{"formula": "ordered AgFeTe₀.₅S₁.₅", "sg": "C2", "xc": "DFT-PBEsol", "remark": "not the ground state; doubtful", "cell volume per atom [Å^3/atom]": 18.8}
{"formula": "BiZnSrNa", "sg": "F4̄3m", "case": "keeping the NaSrHgBi lattice", "xc": "DFT-HSE06", "calculated minimum direct band gap [eV]": 0.415}
{"formula": "Sr₃BaO₃", "sg": "R3m", "xc": "DFT-HSE06", "calculated Eg [eV]": 0.77}
{"formula": "Hg₅CdSe₂Te₄", "sg": "Cm", "case": "under an applied pressure of 3 GPa", "xc": "DFT-HSE06", "cell volume per atom [Å^3/atom]": 31.3}
{"formula": "CaSeO₄", "sg": "I4₁/amd", "xc": "r2SCAN+rVV10", "conduction-band effective mass [mₑ]": 0.54}
{"formula": "IrPtAl2", "sg": "Fm-3m", "xc": "DFT-HSE06", "electronic DOS in a window of about ±0.2 eV centered on the Fermi energy [states/eV per atom]": 0.501, "average Fermi velocity [10⁵ m/s]": 5.956}
{"formula": "HfSe", "sg": "P6̄m2", "xc": "SCAN", "electronic DOS in a window of about ±0.2 eV centered on the Fermi energy [states/eV per atom]": 0.070}
{"formula": "ordered Cs₀.₂K₀.₄Rb₀.₄F", "sg": "C2/m", "case": "-3% strain along the [001] axis, no transverse cell relaxation", "xc": "DFT-r2SCAN", "ε(0)": 6.2}
{"formula": "Sr2IrCuN2", "sg": "Pmmm", "xc": "DFT-PBEsol", "softest optical mode frequency at q = 0 (negative if unstable) [1/cm]": 71.81}
{"formula": "BeLiKTe₂", "sg": "P3m1", "xc": "DFT-r2SCAN", "remark": "without LO-TO splitting", "highest Γ-point phonon frequency [1/cm]": 469}
{"formula": "AlGa₂B₃N₂As₄", "sg": "Cm", "xc": "DFT-r2SCAN", "formation enthalpy [eV per atom]": -0.19}
{"formula": "Hg₂CdS₃", "sg": "P3m1", "xc": "DFT-PBEsol", "cell volume per atom [Å^3/atom]": 25.1}